{"compound": "sulvanite-type copper tantalum telluride", "system": "temperature: 300, bands: hse06, carriers: electrons, doping: 19", "method": "AMSET without the carriers' screening of phonons (r2SCAN's bands fitted to HSE06's, with spin-orbit coupling)", "POP share of the total electron scattering rate at room temperature (pure crystal) [%]": 74, "inverse electron lifetime due to polar phonons in the impurity-free crystal at room temperature [per ps]": 12.9, "thermoelectric power from AMSET for 10¹⁹ electrons/cm³ at room temperature [uV/K]": -463}